First-principles data

When a C atom (in C4H12N, which has no bond to the surface; bonded to 3 H and C; one of 2 alike) of reacted HNEt2 (turned into C4H12N (with H from the slab, with no bond to the surface)) on α-SiO2(0001) (quartz) with 9.7 geminal Si–OH groups per nm² (adsorbed at an areal density of 0.70/nm²) is calculated with HSE06 ΔSCF on r2SCAN+rVV10 geometries (remark: its lab check passed, but had no case like this; other products may be lower), the C 1s core ionization energy (relative to the vacuum level of the surface with no adsorbate, calibrated using one experimental peak) is 291.04 eV.
When a C atom (in C4H13N2OSn; bonded to 3 H and N; one of 4 alike) of the adsorbed product of the step O-Sn(NMe2)3* + H2O → O-Sn(NMe2)2(OH)* + HNMe2 (earlier: Sn(NMe2)4 binds at O-H and loses NMe2 as HNMe2) on hydroxylated wurtzite ZnO(0001), with 5.6 bridging OH per nm² (coverage 0.92 per nm²) is calculated with HSE06 ΔSCF on r2SCAN+rVV10 geometries (remark: its lab check passed, but had no case like this; the slab has an unscreened polarization field; the slab's own field lowers the top's lines by roughly 0.2 eV against the substrate's; the product may have lower forms), the C 1s core ionization energy (relative to the vacuum level of the surface with no adsorbate, calibrated using one experimental peak) is 288.72 eV.